First-principles data

At the MACE-MPA-0 (machine-learned potential) level, Au2GaSn2Sb [P-4m2, #115] shows a formation energy of -0.12 eV per atom. According to GW (G₀W₀@PBE), ordered GeS0.5Te0.5 [Cm, #8] (-3% (100) biaxial strain, out-of-plane dimension fixed) (remark: doubtful: the gap is so narrow that the bands may be crossed or inverted) has a calculated smallest direct gap of 0.309 eV. At the PET-MAD-S 1.6+D3(BJ) (machine-learned potential) level, TiO2 [P3121] (+0.5% uniaxial strain along [11-20]) shows an energy relative to the unstrained cell of 0.054 meV/atom and a uniaxial stress, positive in tension of 0.197 GPa. According to rev-vdW-DF2, CdSn2CuO4 [P4mm, #99] has a volume of 16.3 Å³ per atom. According to PET-OMat-S (machine-learned potential), CuAlAsCl [R3m] (+1.2% biaxial strain in the (0001) plane) has a volume of 22.8 Å³ per atom. According to DFT-LDA, Hf2ZrTiO8 [P-42m, #111] (biaxially strained by -1% in the (001) plane) has a mean in-plane stress, positive in tension of -5.309 GPa. At the PBE+rVV10L level, CuPtS2 [P-3m1] shows a density of states within about 0.2 eV of the Fermi level of 0.495 states/eV per atom and a mean Fermi velocity of 5.228 10⁵ m/s. According to MACE-MPA-0 (machine-learned potential), zinc-blende gallium arsenide [F-43m, #216] (biaxially strained by -0.75% in the (110) plane) has a lowest optical phonon at the zone centre (negative if imaginary) of 250.1 cm⁻¹. According to DFT (PBEsol), α-CTa2 [P-3m1] has a lowest optical phonon at the zone centre (negative if imaginary) of 129.8 cm⁻¹. According to PET-OMat-S (machine-learned potential), CrMoN2 [P-3m1, #164] has a bulk modulus of 269 GPa. According to DFT (PBE), BaPb3S2Se2 [R-3m, #166] (lattice fixed to that of SrPb3S2Se2) has a calculated smallest direct gap of 0.799 eV. According to PET-MAD-S 1.6 (machine-learned potential), ordered Ge0.75Si0.25 [C2/m, #12] (-3% (001) biaxial strain, out-of-plane dimension fixed) has a lowest optical phonon at the zone centre (negative if imaginary) of 63.81 cm⁻¹.